[DFT (PBEsol)] Ni₂Co₂VTaSi₆ in Pm, 1 + 1 superlattice: energy of formation = -0.5 eV per atom
[WC] Cu₂AgI₂Br₂ in Cmm2, 1 + 1 superlattice (remark: doubtful: it includes the strain energy of another functional's geometry): energy of formation = -0.4 eV per atom
[BEEF-vdW] GaAlCo₂Ge₂ in Pmc2₁, 1 + 1 superlattice: energy of formation = -0.2 eV per atom
[PET-OMat-S (machine-learned potential)] PdCoGe₂ in P2₁/c, 2 + 2 superlattice: energy of formation = -0.3 eV per atom
[DFT (PBEsol)] Fe₃TiHfAs₂ in R3m, 2 + 2 superlattice: energy of formation = -0.6 eV per atom
[r2SCAN+SOC] Ir₅WTi₃Ta₃ in Cmm2, 1 + 1 superlattice (remark: doubtful: it includes the strain energy of another functional's geometry): energy of formation = -0.7 eV per atom
[SevenNet-0 (machine-learned potential)] ordered Al₀.₅Ga₀.₅Te in P4/mmm, 3 + 3 superlattice: energy of formation = -0.2 eV per atom
[PET-MAD-S 1.6 (machine-learned potential)] Zr₃Hf₃Ge₂N in P31m, 1 + 1 superlattice: energy of formation = -0.6 eV per atom
[SevenNet-0 (machine-learned potential)] Cr₅W in Cmmm: energy of formation = -0.1 eV per atom
[HSE06 hybrid DFT] Co₂TiP₂ in P3̄m1 (remark: doubtful: it includes the strain energy of another functional's geometry): energy of formation = -0.7 eV per atom
[DFT (PBEsol)] Ni₈N in Fm3̄m: energy of formation = 0.0 eV per atom
[SevenNet-0 (machine-learned potential)] U₂SbAsSe₂ in P2₁/m, 2 + 2 superlattice: energy of formation = -0.9 eV per atom
[DFT-LDA] HgGeS in Pmmn (remark: doubtful: it includes the strain energy of another functional's geometry): energy of formation = -0.2 eV per atom
[r2SCAN meta-GGA] ordered Fe₃Al₀.₅Ga₀.₅ in Pmmn, 2 + 2 superlattice (remark: doubtful: it includes the strain energy of another functional's geometry): energy of formation = -0.1 eV per atom
[DFT (PBEsol)] molybdenum diphosphide in Cmc2₁: energy of formation = -0.6 eV per atom
[rVV10] VHfSe₂S₂ in P3̄m1, 2 + 2 superlattice: energy of formation = -1.0 eV per atom
[r2SCAN+rVV10] Ni₂YSi₂ in P4/nmm: energy of formation = -0.9 eV per atom
[r2SCAN+rVV10] GaRhMo₃V₃ in R3, 1 + 1 superlattice (remark: doubtful: it includes the strain energy of another functional's geometry): energy of formation = -0.2 eV per atom
[PBEsol+D3] β-CuRbC₂: energy of formation = 0.4 eV per atom
[PET-MAD-S 1.6 (machine-learned potential)] Ti₃Ta₃Ge₂ in R3̄, 2 + 2 superlattice: energy of formation = -0.3 eV per atom
[PET-OMAD-S (machine-learned potential)] ordered Ta₃Al₀.₅Ga₀.₅ in C2/m, 2 + 2 superlattice: energy of formation = -0.1 eV per atom
[DFT (PBEsol)] Sc3InSe3S3 in R3, 1 + 1 superlattice: energy of formation = -1.4 eV per atom
[PET-MAD-S 1.6 (machine-learned potential)] niobium arsenide in I4₁md: energy of formation = -0.8 eV per atom
[OFR2] RuWTa₂Hf₂ in Pmm2, 2 + 2 superlattice (remark: doubtful: it includes the strain energy of another functional's geometry): energy of formation = -0.2 eV per atom